## vysotskite (PdS) (P42/m), Hf substituting for Pd (site 3 of 3), 1 in 16
DFT-r2SCAN results
a: 6.508 Å
cell parameter along the c axis: 6.667 Å
average of the 4 shortest interatomic distances from the doping site: 2.523 Å
atomic volume change ΔΩ/Ω$_{0}$: 1.516 %

## TiNb7 (I4/mmm), Zr substituting for Nb (site 1 of 3), 1 in 28
DFT-r2SCAN results
a: 4.681 Å
cell parameter along the c axis: 13.18 Å
average of the 8 shortest interatomic distances from the doping site: 2.934 Å
atomic volume change ΔΩ/Ω$_{0}$: 0.825 %

## LaAg$_{5}$F$_{8}$ (I$\bar{4}$m2, No. 119)
DFT-r2SCAN results
a: 7.572 Å
cell parameter along the c axis: 7.459 Å

## Cs$_{2}$PoCl$_{2}$Br$_{4}$ (I4/mmm, No. 139), I at the Br position (I$_\text{Br}$), 1 of 16 replaced
DFT-HSE06 results
a: 7.940 Å
cell parameter along the c axis: 11.21 Å
⟨d$_{NN}$⟩ at the dopant site: 2.962 Å
atomic volume change ΔΩ/Ω$_{0}$: 1.114 %

## CsAuTe$_{2}$Se (C2/c, No. 15), Hg at the Au position (Hg$_\text{Au}$), 1 of 6 replaced
DFT-r2SCAN results
a: 7.056 Å
b: 13.32 Å
cell parameter along the c axis: 8.459 Å
average of the 2 shortest interatomic distances from the doping site: 2.687 Å
atomic volume change ΔΩ/Ω$_{0}$: 3.054 %

## KMgAgSe$_{2}$ (C2/m, No. 12), Ga at the Mg position (Ga$_\text{Mg}$), 1 of 6 replaced
DFT-r2SCAN results
a: 6.217 Å
b: 14.22 Å
cell parameter along the c axis: 6.316 Å
average of the 4 shortest interatomic distances from the doping site: 2.626 Å
atomic volume change ΔΩ/Ω$_{0}$: 0.607 %

## InAl$_{6}$Sb$_{7}$ (R3m, No. 160), Si at the Sb position (Si$_\text{Sb}$) (site 2 of 7), 14.3% Si substitution
DFT-r2SCAN results
a: 4.358 Å
cell parameter along the c axis: 74.70 Å
average of the 4 shortest interatomic distances from the doping site: 2.544 Å
atomic volume change ΔΩ/Ω$_{0}$: -3.249 %

## LaRhNiP2 (Cmme), Co substituting for Ni, 1 in 6
DFT-r2SCAN results
a: 5.810 Å
b: 5.813 Å
cell parameter along the c axis: 9.464 Å
average of the 5 shortest interatomic distances from the doping site: 2.263 Å
atomic volume change ΔΩ/Ω$_{0}$: -0.367 %

## Ag$_{2}$Te$_{2}$Se (P$\bar{1}$, No. 2), P at the Te position (P$_\text{Te}$), 1 of 14 replaced
DFT-PBEsol results
a: 4.130 Å
b: 4.131 Å
cell parameter along the c axis: 8.776 Å
average of the 4 shortest interatomic distances from the doping site: 2.486 Å
atomic volume change ΔΩ/Ω$_{0}$: -1.176 %

## ScRh2CoB (P4/mmm)
DFT-r2SCAN results
a: 4.090 Å
cell parameter along the c axis: 3.890 Å

## rock-salt AgCl
DFT-PBEsol results
a: 5.448 Å
expt.: a = 5.547 Å (sodium chloride structure)

## Rb2MoOBr5 (I4mm), Ta substituting for Mo, 1 in 4
DFT-HSE06 results
a: 7.561 Å
cell parameter along the c axis: 10.57 Å
⟨d$_{NN}$⟩ at the dopant site: 1.724 Å
atomic volume change ΔΩ/Ω$_{0}$: 0.255 %